DFT results

Q: What does r2SCAN+rVV10 give for orthorhombic Ag2IF (No. 64)?
A: The theoretical band-gap energy is 1.16 eV.

Q: What does HSE06 hybrid DFT give for monoclinic Ag3HfF9 (No. 9)?
A: The theoretical band-gap energy is 1.24 eV.

Task: estimate the r2SCAN meta-GGA result for tetragonal Ca5Zn3 (No. 123).
Answer: lightness in the CIE L*a*b* color space 85, color coordinate a* 5, CIELAB b* 16 and CIELAB chroma C* 17

Task: estimate the r2SCAN meta-GGA result for tetragonal Mg2RhPt (No. 123).
Answer: volume-normalised absorption cross-section of a small spherical particle in water over 400–700 nm 23 μm²/μm³ and volume-normalised absorption cross-section of a small spherical particle in water over 700–1350 nm 4.2 μm²/μm³

Task: estimate the r2SCAN meta-GGA result for Ca2Pt2Zn3 (C2/m).
Answer: atomic volume 19.6 Å^3/atom

Q: What does r2SCAN+rVV10 give for rhombohedral Ag3SbTe3 (No. 148)?
A: The mn* parallel to the (001) plane is 0.21 m_0 and the electron effective mass along [001] is 0.25 m_0.

Q: What does r2SCAN meta-GGA give for tetragonal Hf2Ta2Pd (No. 139)?
A: The bulk modulus B0 is 163 GPa.

Task: estimate the r2SCAN+rVV10 result for K7O2ICl2 (I4/mmm).
Answer: average K Bader charge 0.80 e, average O Bader charge -1.52 e, average I Bader charge -0.81 e and average Cl Bader charge -0.88 e